First-principles data

substrate-free Hf0.5Zr0.5O2 film 6 cation layers thick, cut parallel to the (-111) plane of the monoclinic P21/c crystal, Hf and Zr in alternate planes, with 2 H2O taken up on each face, doped with 2 N for O and 1 O vacancy per 44 Å² cell, dopants in the middle layers / LDA on r2SCAN+rVV10 geometries (remark: not checked against measurements) / energy to dissolve nitrogen, consuming NH3 and producing H2O: 3.169 eV per N